crystal	space group	case	theory	remark	result
clean NiSi(010) slab (Miller indices referred to the Pnma cell with b shortest)	-	surface Ni atom (bonded to 6 Si, and to Ti of the adsorbate; 1.4 Å below the adsorbate-free surface's top heavy atom) beside intact adsorbed Ti(OMe)4, adsorbed at an areal density of 0.89/nm²	PBEsol ΔSCF on r²SCAN+rVV10 geometries	its lab check passed, but had no case like this; the thin slab distorts; the surface is metastable, as it has a lower form; partly dissociated, with a bond stretched by over 18%; its calibration, in a metal, may not carry over	BE(Ni 2p3/2) relative to the Fermi edge with single-line experimental calibration 853.43 eV
a regular Si-Si bond with added Cl near the interface of Si4O5N2 on Si(001)	-	1.0 Å into the Si from interface 1	r2SCAN	one site in one model; a metastable level in HSE06; the defect moves or rebonds away from this site; its rebonding leaves an atom further out short of a bond; the same calculation in HSE06 missed its lab check	defect level (+1/0) above EV of silicon 0.65 eV
sinoite (Si2N2O)	-	Cr_Si, charge -2, spin 2, about C1 symmetry, nucleus: Si with 1 O at 1.65 Å and 3 N at 1.65 to 1.76 Å, 3.03 Å from the atom with the most spin	HSE06	the isotropic part lacks core polarization	²⁹Si A-tensor principal component of least magnitude -4.77 MHz; ²⁹Si principal hyperfine coupling constant (intermediate in magnitude) -5.02 MHz; silicon-29 hyperfine interaction along the principal axis of strongest coupling -6.33 MHz
chlorinated rutile TiO2(110), with 2.6 terminal Cl and 2.6 bridging Cl per nm²	-	C atom (bonded to 3 H and C) of intact adsorbed EtSH, coverage 0.87 per nm²	PBEsol ΔSCF on r²SCAN+rVV10 geometries	not checked against measurements	C 1s BE shift referenced to C with 3 H and one C as bonded neighbours in ethanethiol vapour -0.33 eV
transition state for diffusion of C into the Si-terminated C49-TiSi2(021) surface	-	axes a < c < b, 1.2 C atoms/nm², between its most stable site up to 2.37 Å deep and that 2.37 to 4.73 Å deep	rev-vdW-DF2	the real surface would probably be partly covered by its own adatoms	maximum host-atom displacement 0.48 Å; elastic energy of the host crystal 1.06 eV
F-43m CdTe containing 2.3×10²⁰ cm⁻³ of Al_Cd defects (1.56% of Cd sites)	-	periodically repeated neutral impurity, at the pure host's r2SCAN+rVV10 lattice constants, SOC not included	TASK on r²SCAN geometries	not checked against measurements	Fermi-surface band velocity as a fraction of the undoped band's, corrected for folding by the dopant superlattice 0.99; unfolded spectral weight at the Fermi level 96 %; Al-projected weight of the band at EF 1.5 %; wavefunction weight of the undoped band on the replaced atom at kF 0.8 %
α-In2Se3 monolayer	-	at +4% biaxial strain, in a form with sixfold metals and the middle anion off-centre, on the polar form's lattice	PBEsol	not checked against measurements	E − E_polar 98.64 meV per 5-atom cell
cleavage by aqueous HF of the Zr–N bond in a ZrF3-NH2 cluster modeling the oxidized surface of zirconium nitride	-	pathway with the entering group first bound to the metal, at 1 M etchant with 3 more explicit waters	ωB97M-V/SMD//B3LYP-D4	this method missed its lab check; includes the metal's uptake of water; the metal may hold too few waters	relative electronic energy of the pre-reactive complex (separated reactants set to zero) -200.7 kJ/mol; relative electronic energy of TS1 (Zr–F formation and H transfer, separated reactants set to zero) -178.7 kJ/mol; ΔEel of the intermediate vs. separated reactants (scissile bond intact, new non-aqua ligand on the metal) -247.0 kJ/mol; electronic energy of the zirconium–nitrogen bond cleavage transition state (TS2) referenced to the infinitely separated reactants -209.4 kJ/mol; electronic energy of the product complex relative to the isolated reactants -255.8 kJ/mol
beta-Ga2O3	C2/m	P_O, oxygen site having 4 gallium neighbours, mean distance 2.01 Å, excess of spin-up over spin-down worth 0 μB at charge +5 and 1 μB at charge +4	r2SCAN	it has rearranged away from the named sites; the same atoms are lower as another defect; one charge is never the lowest (negative U); an unsure charge correction	mass-weighted lattice relaxation ΔQ between the +5 and +4 charge states 4.12 amu^½ Å; largest single-atom relaxation between charge states +5 and +4 0.40 Å
tungsten silicide WSi2	I4/mmm	Rh diffusion by exchange with a vacancy, occupying the W lattice site, associated with a missing W atom	r2SCAN	-	Q_Bader(Rh), lowest-energy state -0.75 e; magnetic moment of Rh in the lowest-energy state 0 μB; defect relaxation volume in the ground state -3.3 Å³; shortest Rh-Si distance in the lowest-energy state 2.55 Å; shortest Rh-W distance in the lowest-energy state 3.15 Å
glassy GeSe	-	reaction Ge-Se + H2 → Ge-H + H-Se of one molecule with one Ge-Se bond, attack on Ge bonded to 3 Se, cleaving one typical 2.52 Å bond to Se that bridges 2 Ge at 109°	PBE0-D3(BJ) on r²SCAN+rVV10 geometries	barely checked against measurements; a learned potential made the glass; probably about 0.2 eV too low, to judge by coupled cluster on molecules; the attacked bond doesn't fully break; includes a lasting rearrangement of the glass	relative TS energy ΔETS (w.r.t. the gas-phase reactant and guest-free glass) 1.62 eV
excess sulfur atom in a-MoN	-	in one cell, at the highest saddle of the easiest endless path, with nearby atoms N 1.91, Mo 2.31, Mo 2.33, Mo 2.33, Mo 2.61, Mo 2.90 Å away	r2SCAN	a learned potential made the glass	ν_imag of S, frozen host, lowest of three modes 186 cm⁻¹; median of the three sulfur vibration frequencies in the frozen-host approximation 349 cm⁻¹; highest of the three S vibrational frequencies with host atoms fixed 480 cm⁻¹
wurtzite Al0.67Sc0.33N (0001) film on a Mo(110) bottom contact and under a W(110) top contact, electrodes shorted	-	8 cation planes thick, ordered alloy with zigzag chains of the rarer cation, bcc Mo and bcc W strained to fit the film, abrupt single-domain model, polarized toward the top interface	r²SCAN+rVV10	not checked against measurements	out-of-plane electric field in the film (negative when opposite to the polarization) 2.4 MV/cm
Ge(100)-(2×1), with one SH and one H on each dimer, and every SH on the same side of the row	-	C atom (in C2H6In; bonded to 3 H and In; one of 2 alike) of the adsorbed product of the step S-H* + InMe3 → S-InMe2* + CH4, coverage 0.78 per nm²	HSE06 ΔSCF on r²SCAN+rVV10 geometries	its lab check passed, but had no case like this; the product may have lower forms	C 1s core-level binding energy (CLBE, from the surface's pre-adsorption vacuum level, aligned to one measured peak) 288.59 eV
hydroxylated monoclinic HfO2 (-111) facet with 2.3 terminal OH and 2.3 μ-OH groups per nm²	-	Ru atom (bonded to 8 C) of intact adsorbed RuCpEt(CO)2, adsorbed at an areal density of 0.76/nm²	r²SCAN ΔSCF on r²SCAN+rVV10 geometries	its lab check passed, but had no case like this; its calibration, in a metal, may not carry over; less sure for a transition metal in a compound	Ru 3d5/2 core-level binding energy (CLBE, from the surface's pre-adsorption vacuum level, aligned to one measured peak) 287.28 eV
amorphous In-Ga-Zn oxide (In:Ga:Zn = 1:1:2)	-	O atom (bonded to 1 Ga and 2 Zn; 3.03 Å from the defect) at an O vacancy holding one H (charge +1; as H on metal; the missing O was bonded to 1 In, 1 Ga and 2 Zn; nearest metals Ga at 1.8 Å, Zn at 2.2 Å, In at 2.5 Å, Zn at 2.9 Å and Ga at 3.2 Å)	r2SCAN	such values missed their lab check; a learned potential made the glass	¹⁷O quadrupolar coupling constant C_Q 4.37 MHz; quadrupolar asymmetry parameter ηQ 0.47